Computed values

Sc2C [P-3m1], at 600 K
functional: r2SCAN
cubic force at classical thermal amplitudes (% of harmonic): 22
four-phonon percentage of the total scattering rate of heat-carrying phonons: 6
percentage of lattice thermal conductivity from wave-like tunnelling: 1

cubic SrMn7O12 [Im-3]
functional: r²SCAN+U
one-dimensional rms displacement of Sr atoms at 298 K: 0.069 Å
one-dimensional rms displacement of Mn atoms at 298 K: 0.071 Å
one-dimensional rms displacement of O atoms at 298 K: 0.080 Å